Calculated properties

BaAgFeF7 [Cc] by r2SCAN+U => second-order elastic constant C46 4.6 GPa
Rb₃ScPa₂Te₆ [C2/m, #12] by r2SCAN+rVV10 => mean energy of the filled protactinium 5f states measured from the Fermi level -0.76 eV, n(Te 5s) per atom summed over filled states 1.7, mean energy of the filled tellurium 5s states measured from the Fermi level -11.53 eV, n(Te 5p) per atom summed over filled states 4.6, mean energy of the filled tellurium 5p states measured from the Fermi level -3.21 eV
Cs3Ga3V4O16 [P-1] by r2SCAN shifted to the HSE06 gap => E_onset (direct absorption, α = 1/μm) 4.48 eV, calculated energy difference ΔE (absorption onset minus band gap) 0.08 eV, E_onset (direct absorption, α = 10/μm) 5.06 eV, absorption coefficient at 589 nm from direct transitions 0.00 per μm, ideal solar cell efficiency for a 0.5 μm thick absorber with direct absorption only 0.0 %
Ca₂Sb₃ [Pnna, #52] by HSE06 => calculated band gap with SOC 0.00 eV